Q: What does r²SCAN + a Boltzmann size-effect model give for D019 MoRh3 in P63/mmc, No. 194 (single-crystalline, (10-11) top surface, I ∥ [-12-10], specularity parameter p = 0 at all surfaces) (remark: not checked against measurements; its bulk resistivity comes from a calculation that missed its lab check)?
A: The thin-film resistivity at 295 K (5 nm thick) is 30.2 μΩ cm, the thin-film resistivity at 295 K (10 nm thick) is 25.0 μΩ cm and the thin-film resistivity at 295 K (20 nm thick) is 22.3 μΩ cm.

Q: What does transition-state theory on r²SCAN+rVV10 give for the reaction O-H* + HfCp2Cl2 → O-Hf(C5H5)2Cl* + HCl (HfCp2Cl2 = dichlorobis(cyclopentadienyl)hafnium) at a full inhibitor layer of acetylacetone (enol) (bound by Hacac + OH* → C5H7O2* + H2O; 3.3 per nm²) on amorphous HfO2 with 6.7 OH per nm² (1.19 nm² cell, gas at 10 Pa) (remark: not checked against measurements; from a constrained structure, not a true saddle; one patch of a glass that a learned potential made; with estimated vibrations)?
A: The log10 of the prefactor of the reaction from the adsorbed state in s⁻¹ (250 °C) is 13.4 and the log10 of the rate constant of the reaction from the adsorbed state in s⁻¹ (250 °C) is -19.9.

Task: estimate the ωB97X-D3(BJ) result for gaseous Al(SiCl3)Cl2 (name: dichloro(trichlorosilyl)aluminium).
Answer: zero-point energy 0.270 eV, lowest harmonic wavenumber 7 cm-1 and highest harmonic wavenumber 626 cm-1

Task: estimate the transition-state theory on r²SCAN+rVV10 result for the reaction Ru(CO)3(tmm·H)* + H2 → Ru(CO)2(tmm·H)(H2)* + CO on O-bound Ru(CO)3(TMM·H) complex from the reaction of Ru(TMM)(CO)3 (TMM = trimethylenemethane) with surface O-H on amorphous SiO2 having 4.1 OH per nm² (lateral cell area 1.45 nm², under 10 Pa of gas) (remark: not checked against measurements; a lower path may exist; one patch of a glass that a learned potential made; the ligand could probably leave far faster unaided; the slab has a lower form; with estimated vibrations).
Answer: log10 of the prefactor of the reaction from the adsorbed state in s⁻¹ (250 °C) 11.9 and log10 of the rate constant of the reaction from the adsorbed state in s⁻¹ (250 °C) -3.6

Task: estimate the ωB97M-V//r²SCAN+rVV10 result for the reaction [C6H6N]* + Ru(tmm)(CO)3 → [C6H6N]Ru(tmm)(CO)2* + CO (Ru(tmm)(CO)3 = tricarbonyl(trimethylenemethane)ruthenium) at a full inhibitor layer of aniline (bound by aniline + OH* → C6H6N* + H2O; 4.5 per nm²) on amorphous Al2O3 with 7.2 OH/nm² (1.11 nm² surface unit cell) (remark: not checked against measurements; from a constrained structure, not a true saddle; one patch of a glass that a learned potential made; the slab has a lower form).
Answer: transition-state energy (relative to the separated reactants) 6.61 eV and activation barrier (from the adsorbed state) 7.14 eV

Task: estimate the rev-vdW-DF2 result for CH3N(CH)NH2* → CH3NCH* + NH2* on Ru(0001).
Answer: N-N distance in the transition state (breaking bond) 1.86 Å, magnitude of the transition state's imaginary frequency (rigid slab) 398 cm-1, net Bader charge on the adsorbate in the transition state -0.44 e and zero-point correction to the forward barrier -0.08 eV

Task: estimate the HSE06 ΔSCF on r²SCAN geometries result for a Zn atom (with a share of the trapped electrons; neighbours O at 2.01 and 2.12 Å; nearest metal Zn at 2.44 Å; 1.78 Å from the defect) at an O vacancy (charge 0; the missing O was bonded to 1 Ga and 2 Zn; nearest metals Zn at 1.8 Å, Zn at 2.4 Å, Ga at 3.5 Å, Zn at 3.6 Å and Zn at 3.6 Å) in amorphous InGaZnO4 (remark: not checked against measurements; a learned potential made the glass; it may ionize in a larger cell; includes a lasting rearrangement of the glass).
Answer: core-level Zn 2p binding-energy shift (relative to its element's mean in the defect-free film) -0.23 eV

Q: What does rev-vdW-DF2 give for an overlayer of SiH3 on Si-terminated CoSi2(111) (1.12 nm² surface supercell) (remark: not checked against measurements)?
A: The mean formation energy per adsorbate (0.9 per nm², against SiH4(g) and H2(g)) is -0.88 eV, the mean formation energy per adsorbate (1.8 per nm², against SiH4(g) and H2(g)) is -0.89 eV, the mean formation energy per adsorbate (2.7 per nm², against SiH4(g) and H2(g)) is -0.85 eV, the mean formation energy per adsorbate (3.6 per nm², against SiH4(g) and H2(g)) is -0.81 eV, the mean formation energy per adsorbate (4.5 per nm², against SiH4(g) and H2(g)) is -0.78 eV and the mean formation energy per adsorbate (5.4 per nm², against SiH4(g) and H2(g)) is -0.72 eV.

Q: What does HSE06 on r²SCAN+rVV10 geometries give for 3-layer WS2 with AbA CaC AbA stacking (stacking listed bottom to top, anions in uppercase, under an out-of-plane electric field D/ε0, positive pointing up, fixed atomic positions, step = top minus bottom vacuum potential, excluding the drop of the applied field itself) (remark: not checked against measurements)?
A: The electrostatic potential step at -2 V/nm is -3024.4 mV, the electrostatic potential step at 0 V/nm is 0.0 mV and the electrostatic potential step at 2 V/nm is 3024.3 mV.

Task: estimate the r²SCAN+rVV10 result for the reaction Cl* + H* → HCl (ligand's removal by adsorbed hydrogen; following HCl → Cl* + H*) on bare Ir(111) (1.02 nm² cell).
Answer: zero-point correction to the activation barrier -0.07 eV and zero-point correction to the reaction energy (to the separated products) -0.04 eV

Task: estimate the r²SCAN with semicore states result for an O atom (bonded to 2 In, 1 Ga and 1 Zn at 2.01 to 2.26 Å) in amorphous In-Ga-Zn oxide (In:Ga:Zn = 2:1:2) (defect-free, quenched sample 4) (remark: such values missed their lab check; a learned potential made the glass).
Answer: quadrupole coupling C_Q of ¹⁷O 2.39 MHz

Q: What does B2GP-PLYP-D3(BJ)//ωB97X-D3(BJ) give for the gas-phase dissociative electron attachment e⁻ + SiCl2(OEt) → SiCl2⁻ + OEt (remark: not checked against measurements; a structure keeps a stray imaginary mode)?
A: The thermochemical threshold energy at 0 K is 1.94 eV.

Q: What does LC-ωPBE-D3(BJ)/SMD//B3LYP-D4 give for the aqueous cleavage of the Ti-O bond of Ti(OH)2F-OTi(OH)3 (a cluster model of TiO2) by HF (3 further explicit waters, etchant at 1 mol/L, a path on which the metal first binds the new group) (remark: this method missed its lab check; the metal has fewer neighbors than in many solids, so may react far more easily than its film; the metal may hold too few waters; ωB97M-V's barriers on metals are below measured ones; forms with a further bridge, which can be much lower, were left out)?
A: The Gibbs energy barrier at 25 °C (largest rise from the reactants or any minimum reached first) is 43.0 kJ/mol and the log10 of the Eyring rate per bond in s⁻¹ (25 °C, 1 mol/L of etchant) is 5.3.

Q: What does r²SCAN+rVV10 give for a shorted capacitor of polar (Pca21) Hf0.5Zr0.5O2 (001) between Hf(0001) electrodes (8 cation planes thick, ordered alloy, hcp Hf strained to fit the film, abrupt single-domain model, polarization counted from cubic fluorite, at the interface that the polarization points away from) (remark: not checked against measurements; the electrode is strained by up to 5.1%)?
A: The areal density of contacts from the film's Zr to the electrode's Hf is 13.9 per nm², the shortest length of contacts from the film's Zr to the electrode's Hf is 3.08 Å and the mean length of contacts from the film's Zr to the electrode's Hf is 3.57 Å.

Q: What does transition-state theory on rev-vdW-DF2//r²SCAN+rVV10 give for the reaction GeH4(g) → GeH3* + H* (dissociative adsorption) at the two atoms of one dimer (bare Ge and bare Ge) on clean Si(001)-2x1, Ge top layer (surface cell area 2.36 nm²) (remark: r2SCAN+rVV10 missed its lab check on barriers)?
A: The log10 of the rate of crossing the barrier in s⁻¹ (from the gas at 1 Torr, per free site, 400 °C) is 0.1, the log10 of the rate of crossing the barrier in s⁻¹ (from the gas at 1 Torr, per free site, 600 °C) is 0.8, the log10 of the rate of crossing the barrier in s⁻¹ (from the gas at 1 Torr, per free site, 800 °C) is 1.3, the log10 of the rate of crossing the barrier in s⁻¹ (from the gas at 1 Torr, per free site, 1000 °C) is 1.7, the log10 of the rate constant of crossing the barrier in s⁻¹ (from the adsorbed state, 400 °C) is 7.2 and the log10 of the rate constant of crossing the barrier in s⁻¹ (from the adsorbed state, 600 °C) is 8.3.

Q: What does ωB97M(2)//PBE0-D3(BJ) give for the gas-phase reaction InCp + NH3 → In(NH2) + CpH (remark: not checked against measurements)?
A: The reaction enthalpy at 298 K is 123.0 kJ/mol.

Task: estimate the ωB97M-V//ωB97X-D3(BJ) result for the gas-phase dissociation RhCp(C4H6) → RhCp + 1,3-C4H6 (ligand: butadiene) (remark: not checked against measurements).
Answer: bond dissociation energy at 0 K 3.05 eV

Q: What does rev-vdW-DF2 give for CH3N(CH3)CH2CHN(CH3)CH3 adsorbed on the Al/Ni-terminated NiAl(110) surface?
A: The net Bader charge on the adsorbate is -0.57 e, the work function change on adsorption (one adsorbate per 0.94 nm²) is -1.78 eV and the highest harmonic wavenumber of the adsorbate is 3017 cm-1.

Task: estimate the PBE0-D3(BJ)//ωB97X-D3(BJ) result for the gas-phase dissociative ionization e⁻ + GeMe3(CH2tBu) → GeMe2(CH2tBu) + CH3⁺ + 2 e⁻ (remark: not checked against measurements).
Answer: thermochemical threshold energy at 0 K 13.27 eV

Q: What does TASK give for V_O near the a-HfO2/a-InGaZn4O7 interface (0.6 Å from interface 1 in a-InGaZn4O7, coordinated by 1 Ga, 1 Hf and 1 Zn) (remark: one site in one model; one charge is only metastable; the glass itself may hold the carrier; a nearby site is lower; a lower state of another sort isn't counted; includes a wider rearrangement of the stack; not converged with the cell's size; a lower structure may be missing; the same calculation in HSE06 missed its lab check)?
A: The transition level above valence band of amorphous InGaZn4O7 (+2/+1) is 2.42 eV.

Q: What does HSE06 on r²SCAN geometries give for a Ga atom (bonded to 5 O; 3.35 Å from the defect) at an O vacancy holding one H (charge +1; as H on metal; the missing O was bonded to 3 Ga; nearest metals Ga at 1.7 Å, Ga at 2.0 Å, Ga at 2.0 Å, Ga at 2.9 Å and Ga at 3.1 Å) in amorphous Ga2O3 (remark: such values missed their lab check; a learned potential made the glass)?
A: The quadrupole coupling C_Q of ⁷¹Ga is 21.5 MHz.

Task: estimate the rev-vdW-DF2 result for Mo(CH3)(ads) → Mo(ads) + CH3(ads) on Mo(321) (remark: this method missed its lab check; no saddle, as the path falls straight to the products).
Answer: energy of the proposed path's top above the adsorbed reactant 0.06 eV

Task: estimate the a collision-limit estimate on ωB97M(2)//PBE0-D3(BJ) result for the gas-phase reaction Ti(C5Me5)Et3 → Ti(C5Me5)Et2 + Et (remark: not checked against measurements).
Answer: log10 of an upper bound on the high-pressure rate constant in s⁻¹ (200 °C) -4.5, log10 of an upper bound on the high-pressure rate constant in s⁻¹ (300 °C) -0.3 and log10 of an upper bound on the high-pressure rate constant in s⁻¹ (400 °C) 2.6

Q: What does optB88-vdW//r²SCAN+rVV10 give for AsH3 adsorbed on clean p(2×2)-reconstructed Ge(100) surface with asymmetric dimers (1.28 nm² surface unit cell) (remark: not checked against measurements)?
A: The molecular adsorption energy (negative if bound) is -0.65 eV.